Simulation summary

Within ωB97M-V//ωB97X-D3(BJ), the reaction WO2(OH)2(g) + e⁻ → WO(OH)2⁻(g) + O(g) (remark: not checked against measurements) is found to have a reaction threshold energy from thermochemistry at 0 K of 5.99 eV. the reaction HF + [In(OH)$_{3}$(NH$_{2}$)]⁻ → NH$_{3}$ + [InF(OH)$_{3}$]⁻ in aqueous solution (undissociated molecules at 1 mol/L in pure water, no explicit solvent) was studied in r²SCAN-D4/SMD//B3LYP-D4 (remark: checked against only a few measurements; the continuum hydrates HF too weakly; continuum solvation is poor at so high a charge), where its ΔG$_{rxn}$ at 25 °C equals -100.1 kJ/mol.